First-principles data

We ran r²SCAN+U on NiAlW2O8 [P1] and found that its formation enthalpy is -2.26 eV atom⁻¹. We ran r2SCAN on Sc3Ni2IrAl3 [P-62m] and found that its lightness (L*) is 79, its a* coordinate in CIELAB color space is -5, its b* is 6 and its chroma in the CIE L*a*b* colour space is 8. We ran r2SCAN on FePt5As [P4/mmm] and found that its Fe 3d projected DOS at the Fermi level (states/eV per Fe atom) is 0.39, its Pt 5d projected DOS at the Fermi level (states/eV per Pt atom) is 0.18, its As 4s projected DOS at the Fermi level (states/eV per As atom) is 0.040 and its As 4p projected DOS at the Fermi level (states/eV per As atom) is 0.11. When tetragonal Al2BiP [I-42d] is calculated with r²SCAN+rVV10, the aluminum electric field gradient (Vzz) is -1.02 ×10²¹ V/m², the asymmetry parameter η of the Al EFG tensor is 0.56, the unsigned quadrupole coupling constant (QCC) of Al is 3.60 MHz, the frequency of the uppermost Al NQR line is 1.02 MHz, the bismuth electric field gradient (Vzz) is -3.47 ×10²¹ V/m² and the asymmetry parameter η of the Bi EFG tensor is 0.00. When NaAu(IO3)4 [P1] is calculated with r2SCAN, the E_hull is 7 meV/atom, the cohesive energy is 2.85 eV atom⁻¹, the ρ_calc is 5.40 g/cm^3 and the SOC-corrected formation energy is -0.423 eV atom⁻¹. When tetragonal Nb2RhAu [P4/mmm] is calculated with r2SCAN, the cell volume per atom is 16.5 Å³/atom. When monoclinic Sc4Ti2Ge3N3 [C2/c] is calculated with r2SCAN, the Ge 4p electron count per atom (filled states) is 3.0, the centroid of the occupied Ge 4p PDOS (EF = 0) is -3.11 eV, the N 2p electron count per atom (filled states) is 4.2 and the centroid of the occupied N 2p PDOS (EF = 0) is -4.78 eV. We ran r2SCAN on Ca2Ta2O7 [Fd-3m] and found that its electron effective mass is 0.85 m_e. We ran r²SCAN+U on CaCu3Ga2Nb2O12 [Pn-3] and found that its cell volume per atom is 10.4 Å³/atom. When trigonal Cs2RbK(TeO3)2 [P-3m1] is calculated with r2SCAN, the electron effective mass is 1.50 m_e. When cubic TaAu3Po4 [P-43m] is calculated with r²SCAN+rVV10, the formation enthalpy is 0.01 eV atom⁻¹. When PtBr3 (R-3) is measured, the formation enthalpy is -120.9 kJ/mol (298 K). When rhombohedral PtBr3 [R-3] is calculated with r²SCAN+rVV10, the formation enthalpy is -0.32 eV atom⁻¹. When triclinic C14H14BrNO [P-1] is calculated with r²SCAN+rVV10, the unsigned quadrupole coupling constant (QCC) of N is 1.10 MHz, the frequency of the uppermost N NQR line is 0.901 MHz, the bromine electric field gradient (Vzz) is -3.64 ×10²¹ V/m², the asymmetry parameter η of the Br EFG tensor is 0.94, the unsigned quadrupole coupling constant (QCC) of Br is 27.2 MHz and the frequency of the uppermost Br NQR line is 15.4 MHz. We ran r²SCAN+rVV10 shifted to the HSE06 gap on trigonal RbKPb2As2 [P3m1] and found that its refractive index in the long-wavelength limit is 3.28, its ε_inf is 10.8, its refractive index n (λ = 589 nm) is 3.92, its Δn (long-wavelength limit) is 0.460, its Δn(589 nm) is 1.128 and its direct optical absorption onset E_onset at 1 μm⁻¹ is 0.85 eV. When orthorhombic V7Ga3H2 [Cmmm] is calculated with r2SCAN, the density of states at the Fermi level is 0.48 per eV per atom. We ran r²SCAN shifted to the HSE06 gap on Sr3(SeO3)2I2 [C2] and found that its principal index of refraction at λ = 589 nm with vibration direction 16° from c is 1.86, its refractive index at 589 nm for light polarized along b is 1.92 and its n (λ = 589 nm, E at 20° to a) is 1.94. When ZrSe2 [P63/mmc] is calculated with r²SCAN+rVV10, the electron effective mass in the ab plane is 1.6 m_e and the electron effective mass me* along the c direction is 5.7 m_e. We ran r²SCAN+rVV10 on C28H34CdN6O10 [P-1] and found that its N 2p electron count per atom (filled states) is 3.7, its mean energy of the filled nitrogen 2p states measured from the valence band edge is -4.33 eV, its H 1s electron count per atom (filled states) is 0.6, its mean energy of the filled hydrogen 1s states measured from the valence band edge is -5.51 eV, its Cd 4d electron count per atom (filled states) is 10 and its mean energy of the filled cadmium 4d states measured from the valence band edge is -5.81 eV. When tetragonal Ta3Si [I-4] is calculated with r2SCAN, the ρ × λ (worst axis) is 44.4 ×10⁻¹⁶ Ω m². When orthorhombic TaNbB [Cmcm] is calculated with r2SCAN, the interband imaginary permittivity ε″ at 3 eV is 17 and the interband imaginary permittivity ε″ at 5 eV is 14. We ran r2SCAN on Y5Mg4Al [P4/mmm] and found that its ρ × λ (worst axis) is 37.4 ×10⁻¹⁶ Ω m² and its spin polarisation of the current is 5 %. We ran r2SCAN on orthorhombic CaLa3Ag2 [Pmc21] and found that its Ca 3d projected DOS at the Fermi level (states/eV per Ca atom) is 0.73, its La 5d projected DOS at the Fermi level (states/eV per La atom) is 1.35, its La 4f projected DOS at the Fermi level (states/eV per La atom) is 0.15 and its Ag 4d projected DOS at the Fermi level (states/eV per Ag atom) is 0.059. When rhombohedral SrCaAu4Zn2 [R-3m] is calculated with r2SCAN, the width of the energy range where the principal components of Re ε differ in sign is 0.00 eV and the mean imaginary dielectric constant ε₂ due to interband transitions at wavelengths of 800 to 2500 nm is 25. We ran r2SCAN on monoclinic BiSc6Se3S2 [C2/m] and found that its width of the energy range where the principal components of Re ε differ in sign is 0.05 eV and its mean imaginary dielectric constant ε₂ due to interband transitions at wavelengths of 800 to 2500 nm is 30. We ran r2SCAN on tetragonal Zr2Cu3 [P4/nmm] and found that its interband imaginary permittivity ε″ at 0.5 eV is 41, its interband imaginary permittivity ε″ at 0.75 eV is 28, its interband imaginary permittivity ε″ at 1 eV is 30, its interband imaginary permittivity ε″ at 1.25 eV is 28, its interband imaginary permittivity ε″ at 1.5 eV is 27 and its interband imaginary permittivity ε″ at 2 eV is 24. We ran r2SCAN on tetragonal Y2MgGa [P4/mmm] and found that its dNN(Y–Ga) is 3.11 Å and its dNN(Y–Mg) is 3.27 Å. When orthorhombic In3Ga9Al2 [Immm] is calculated with r2SCAN, the interband imaginary permittivity ε″ at 3 eV is 8.0 and the interband imaginary permittivity ε″ at 5 eV is 1.6. When orthorhombic Y4CuS3 [Cmmm] is calculated with r2SCAN, the interband imaginary permittivity ε″ at 0.5 eV is 35, the interband imaginary permittivity ε″ at 0.75 eV is 29, the interband imaginary permittivity ε″ at 1 eV is 27, the interband imaginary permittivity ε″ at 1.25 eV is 18, the interband imaginary permittivity ε″ at 1.5 eV is 14 and the interband imaginary permittivity ε″ at 2 eV is 9.5. When triclinic Ti15VO24 [P1] is calculated with r²SCAN+U, the bulk modulus divided by modulus of rigidity is 2.61, the compressional wave velocity is 8.12 km/s, the vt is 4.09 km/s, the average sound speed v_avg is 4.59 km/s, the ΘD is 619 K and the minimum lattice thermal conductivity is 1.9 W/(m·K). We ran r2SCAN on hexagonal ScCu3Zn2 [P63/mmc] and found that its elastic tensor component C11 is 185 GPa, its elastic tensor component C12 is 102 GPa, its elastic tensor component C13 is 74.5 GPa, its elastic tensor component C33 is 162 GPa and its elastic tensor component C44 is 29.4 GPa. We ran r²SCAN+rVV10 on C8H21NO4S [P-1] and found that its hole effective mass at 8° from the a axis is 4.2 m_e and its hole mass mh at 23° off the b-axis is 18 m_e. When monoclinic LiLuP2S6 [C2/c] is calculated with r²SCAN+rVV10, the lithium electric field gradient (Vzz) is 0.006 ×10²¹ V/m², the asymmetry parameter η of the Li EFG tensor is 0.70, the unsigned quadrupole coupling constant (QCC) of Li is 0.0059 MHz, the frequency of the uppermost Li NQR line is 0.0032 MHz, the lutetium electric field gradient (Vzz) is 7.35 ×10²¹ V/m² and the asymmetry parameter η of the Lu EFG tensor is 0.60.